Calculated properties

formula	symmetry	method	density [g/cm³]	energy above competing phases [meV/atom]	cohesive energy [eV/atom]
Mg2HgSe3	Cc	r2SCAN+rVV10	4.99	33	3.11